crystal; space group; experiment; theory; result
ordered Mg₀.₅Zn₀.₅O; Pmn2₁, No. 31; Mg0.5Zn0.5O (alloy): band gap = 4.5 eV (film); r²SCAN+rVV10; calculated band gap 2.3 eV
Ru13Ir3; P4/mmm; -; GGA-PBEsol; volume 14 Å³/atom